Calculated properties

Crystal & Space group & Functional & Refractive index n along [100] at λ = 589 nm & Refractive index along the b axis at 589 nm & Index of refraction along c at a wavelength of 589 nm \\
\hline
orthorhombic In1 Na5 O4 & Pmmn & r2SCAN shifted to the HSE06 gap & 1.73 & 1.75 & 1.72 \\